Calculated properties

When C2N2Te3 in Pnma (+3.6% biaxial strain in the (100) plane, other dimensions held) is calculated with rVV10 (remark: doubtful), the hole mass (harmonic mean over directions) is 1.642 m_e.

We ran DFT (PBEsol) on SnC in P63mc (+1.6% uniaxial strain along [11-20]) and found that its hole mass (harmonic mean over directions) is 0.209 m_e, its energy relative to the unstrained cell is 2.715 meV/atom and its uniaxial stress, positive in tension is 3.613 GPa.